Calculated properties

According to HISS+SOC, tetragonal MgHgSn₂P₄ [I-4] has a calculated band gap Eg of 1.77 eV.

According to DFT (PBEsol), trigonal CaBeSbH [P3m1] has a single-crystal elastic constant C13 of 24.81 GPa, a single-crystal elastic constant C33 of 82.97 GPa, a single-crystal elastic constant C44 of 40.85 GPa, a Poisson's ratio (Voigt–Reuss–Hill average) of 0.193, an aggregate compressional wave velocity VP of 5.177 km s⁻¹ and a S-wave velocity of the polycrystalline material of 3.193 km s⁻¹.

According to PET-MAD-S 1.6 (machine-learned potential), monoclinic Ag₂B₂STe₂Se [C2] has a formation energy of -0.06 eV/atom.

At the PET-MAD-S 1.6 (machine-learned potential) level, tetragonal W₂Mo₂GeSi₇ [P4mm] shows a single-crystal elastic constant C44 of 183.6 GPa, a Poisson's ratio (Voigt–Reuss–Hill average) of 0.150, an aggregate compressional wave velocity VP of 7.085 km s⁻¹, a S-wave velocity of the polycrystalline material of 4.545 km s⁻¹ and a θD^el of 623.9 K.

At the PET-OMat-S (machine-learned potential) level, orthorhombic LaAuZn₂Ga [Imm2] shows a bulk modulus K of 76 GPa.

According to DFT (r2SCAN), monoclinic In₂Te [C2/m] (ε_biax = -1.5% in the (001) plane) has a cell volume per atom of 30.0 Å3/atom.

At the HISS level, monoclinic CuHg₂AlTe₄ [Cm] shows an average electron effective mass of 0.10 m_0.

According to rVV10, Ti2IClBr4 [Pm] (on the lattice of Zr2IClBr4) has a lowest zone-center optical phonon frequency (negative if imaginary) of 33.87 1/cm.

At the PET-MAD-S 1.6 (machine-learned potential) level, monoclinic Sn₂Ge₃S₂Te₃ [Cm] shows a bulk modulus K of 27 GPa.

At the MACE-MPA-0 (machine-learned potential) level, tetragonal ZrPbO₄ [I4₁md] shows a cell volume per atom of 14.1 Å3/atom.

According to optB86b-vdW, TaPdGe [P63mc] has a D(E) averaged from about 0.2 eV below to about 0.2 eV above EF of 0.688 states/eV per atom.

At the DFT (r2SCAN) level, monoclinic Zn₅MgS₆ [C2/m] (remark: doubtful: two programs disagree under PBEsol) shows an average electron effective mass of 0.32 m_0.

According to PET-MAD-S 1.6 (machine-learned potential), monoclinic IrPt₅ [C2/m] has a cell volume per atom of 15.2 Å3/atom.

According to DFT (PBEsol), monoclinic Mg₃Zn₃S₂Te₃Se [Cm] (+2% strain along [010], no Poisson relaxation) has a total (electronic + ionic) dielectric constant of 9.7.

At the DFT-LDA level, CaInO6I [P312] (remark: doubtful: it includes the strain energy of another functional's geometry) shows a formation energy of -1.80 eV/atom.

At the DFT (r2SCAN) level, NbRh4Al5 [P4/mmm] shows a D(E) averaged from about 0.2 eV below to about 0.2 eV above EF of 0.288 states/eV per atom.